Simulation summary

* intermetallic Li3In (110) (Fm-3m), 4.7 Å thin film: WC (remark: doubtful) DOS within ~0.2 eV of EF 0.447 states/eV per atom
* metallic lithium, (0001)-oriented film, approximately 10 Å thick: GGA-PBE DOS within ~0.2 eV of EF 0.496 states/eV per atom
* orthorhombic platinum monosilicide (001), 8.9 Å thin film: BLYP DOS within ~0.2 eV of EF 0.396 states/eV per atom
* intermetallic La2MnGa6, (111)-oriented film, around 10 Å in thickness, indices relative to the ordered structure's axes, outermost Ga exchanged for Al: GGA-PBE DOS within ~0.2 eV of EF 0.570 states/eV per atom, spin polarisation in the vicinity of the Fermi level 1.54 %, maximum atom-resolved spin moment 2.786 μ_B
* intermetallic AgCuAl (P3m1): revPBE+D3(BJ) DOS within ~0.2 eV of EF 0.296 states/eV per atom, Fermi velocity averaged over the Fermi surface 9.369 10⁵ m/s
* intermetallic Fe4Ni, (001)-oriented film, about 7 Å thick, with tungsten in place of the outermost iron: GGA-PBEsol DOS within ~0.2 eV of EF 1.506 states/eV per atom, spin polarisation in the vicinity of the Fermi level -41.43 %, maximum atom-resolved spin moment 1.855 μ_B
* titanium tin selenide TiSnSe4 (P2/m): PBE+D3(BJ) DOS within ~0.2 eV of EF 0.288 states/eV per atom
* rock-salt niobium(IV) carbide (110), 7.9 Å thin film: GGA-PBEsol DOS within ~0.2 eV of EF 0.529 states/eV per atom
* intermetallic Ir2Co3 (001) (Immm), 12.9 Å thin film: DFT-LDA DOS within ~0.2 eV of EF 1.586 states/eV per atom, spin polarisation in the vicinity of the Fermi level -18.40 %, maximum atom-resolved spin moment 1.554 μ_B
* TiGeSi (110) (Fdd2), 10.6 Å thin film: optB86b-vdW DOS within ~0.2 eV of EF 0.506 states/eV per atom
* intermetallic PrCuAl3 (100) (I4mm), 4.2 Å thin film: GGA-PBEsol DOS within ~0.2 eV of EF 1.960 states/eV per atom, spin polarisation in the vicinity of the Fermi level 62.13 %, maximum atom-resolved spin moment 2.061 μ_B
* germanium monotelluride, (100)-oriented film, about 12 Å thick, with cadmium in place of the outermost germanium: GGA-PBEsol DOS within ~0.2 eV of EF 0.319 states/eV per atom
* titanium vanadium oxide TiVO4 (Cmmm), (100) slab, 13.0 Å thin film: PW91 DOS within ~0.2 eV of EF 0.259 states/eV per atom, spin polarisation in the vicinity of the Fermi level 99.88 %, maximum atom-resolved spin moment 0.972 μ_B
* scandium monosulphide, (001)-oriented film, approximately 8 Å thick: DFT-LDA DOS within ~0.2 eV of EF 0.473 states/eV per atom
* tantalum metal (110) (Im-3m), 18.6 Å thin film: DFT-LDA DOS within ~0.2 eV of EF 1.298 states/eV per atom
* In2PAs (R-3m), (11-20) surface, 3.9 Å film: r²SCAN DOS within ~0.2 eV of EF 0.206 states/eV per atom
* fluorite-type cobalt disilicide (111), 15.5 Å thin film: GGA-PBEsol DOS within ~0.2 eV of EF 0.468 states/eV per atom
* TiSi2-type titanium digermanide (010), 10.7 Å thin film: GGA-PBE DOS within ~0.2 eV of EF 0.518 states/eV per atom
* Ti2HfCN2 (010) (Immm), 4.4 Å thin film: r²SCAN DOS within ~0.2 eV of EF 0.452 states/eV per atom
* intermetallic WMo2 (010) (Cmmm), 20.0 Å thin film: GGA-PBEsol DOS within ~0.2 eV of EF 0.671 states/eV per atom
* intermetallic AlCu, (100)-oriented film, about 11 Å thick, with indium in place of the outermost aluminum: GGA-PBEsol DOS within ~0.2 eV of EF 0.323 states/eV per atom
* ordered Sn0.5Ge0.5 (10-10) (P-3m1), H-terminated 7.4 Å slab: GGA-PBEsol DOS within ~0.2 eV of EF 0.059 states/eV per atom, excess energy per unit surface area vs. the bulk and free H2 molecules 0.254 J m⁻²
* AlBP2 (100) (C2/m), 17.7 Å thin film: GGA-PBE DOS within ~0.2 eV of EF 0.177 states/eV per atom
* ordered Ge0.5Sn0.5C (11-20) (R3m), 3.4 Å thin film: GGA-PBEsol DOS within ~0.2 eV of EF 0.391 states/eV per atom